[r²SCAN+rVV10] o-HfO2 (Pca2₁, polar), (001) film at -2% biaxial strain: Bader charge of Hf (average) = 2.73 e, Bader charge of O (average) = -1.36 e